DFT results

[r2SCAN meta-GGA] amorphous InGaZnO4, O atom (bonded to 1 Ga and 2 Zn; 3.21 Å from the defect) at interstitial H (charge -1; as a hydroxyl; nearest metals Zn at 2.3 Å, Zn at 2.5 Å, Zn at 2.6 Å, In at 2.7 Å and Ga at 3.3 Å) (remark: not checked against measurements; a learned potential made the glass; it may ionize in a larger cell; metals trap two of the electrons, and in HSE06 such forms are almost never as stable as charge +1; without the cell's charged background, about 0.2 eV higher per unit of positive charge; with the core hole its sign may differ): initial-state O 1s binding-energy shift (relative to its element's mean in the defect-free film) = 0.01 eV, initial-state O 1s binding-energy shift (relative to the same atom without the defect) = 0.19 eV